Simulation summary

bare Rh(111), Cr atom (in C4CrO4; bonded to 4 C, and to 3 Rh of the surface) of reacted Cr(CO)6 (split into C4CrO4 (on Rh) and 2 × CO (on Rh)), coverage 1.01 per nm² by PBEsol ΔSCF on r2SCAN+rVV10 geometries (remark: its lab check passed, but had no case like this; its calibration, in a metal, may not carry over; other products may be lower; less sure for a transition metal in a compound) → binding energy of the Cr 2p3/2 photoemission line (zero at the Fermi level, calibrated using one measured line) 573.88 eV